loss of one I atom from adsorbed Al(CH3)2I to the Mo(110) surface, leaving Al(CH3)2* and I* by RPBE//rev-vdW-DF2 (remark: the path may rise further; only an estimate, as no saddle converged; a reactant or product has no intact minimum) -> energy of the transition state relative to the gas-phase reactant 0.13 eV